First-principles data

Within HSE, a Si vacancy close to the SiO2/strained Si0.75Ge0.25(001) interface (in-plane lattice constant of Si) (d_int = 8.9 Å in Si0.75Ge0.25 (interface #2), 1NN shell: 1 Ge, 3 Si) (remark: one site in one model; one charge is only metastable; not converged with the cell's size; this method missed its lab check) is found to have a vertical charge transition level above the Si0.75Ge0.25 VBM (charge +2 → +1) of -0.09 eV, a Franck-Condon shift in the final state of the +2 → +1 charge transition of 0.23 eV, a vertical charge transition level above the Si0.75Ge0.25 VBM (charge +1 → +2) of -0.53 eV, a Franck-Condon shift in the final state of the +1 → +2 charge transition of 0.21 eV and a mass-weighted atomic displacement on charge capture or emission, ΔQ (+2/+1) of 7.0 amu^½ Å.
Within HSE, interstitial H near the strained-Si0.75Ge0.25/Si(001) interface (pseudomorphic) (d = 1.3 Å into Si from interface 1, 2-fold Si coordination for q = +1, 1-fold for q = -1) (remark: one site in one model; a metastable level; this method missed its lab check) is found to have a vertical charge transition level above the Si0.75Ge0.25 VBM (charge 0 → +1) of 0.62 eV, a Franck-Condon shift in the final state of the 0 → +1 charge transition of 0.05 eV and a mass-weighted atomic displacement on charge capture or emission, ΔQ (+1/0) of 0.8 amu^½ Å.